Calculated properties

[HSE06 hybrid DFT] Ga3B3NAs5 (space group P2), neutral N interstitial, 24-atom cell: computed widest band gap in the vicinity of the Fermi level = 0.234 eV, computed energy gap between occupied and unoccupied states = 0.000 eV